With r²SCAN (VASP, relaxed, arrangements: 10), we obtain for a single As hop via Si⁰-Si²⁺-O (Si(001)/SiO₂ interface, model A, entry no. 32, r(Si-Si) = 2.36 Å, θ(Si-O-Si) = 142°, strain ε = -1.2%) an energy change in the hop of 0.330 eV.